formula & functional & remark & stretched Zr-Cl bond length in the TS geometry (bond breaking) [Å] & Al-Cl separation at the saddle point for the nascent bond [Å] & ν‡ (magnitude of the imaginary frequency, fixed slab) [1/cm] & net QTAIM charge on the adsorbate in the transition state [e] \\
\hline
the reaction Al(CH3CH(CH2)CH3)3* + ZrCp2Cl2* → Al(CH3CH(CH2)CH3)3Cl* + ZrCp2Cl* on Al-terminated D023-ZrAl3(110) & rev-vdW-DF2 & a reactant or product has no intact minimum & 3.61 & 2.28 & 77 & -0.80 \\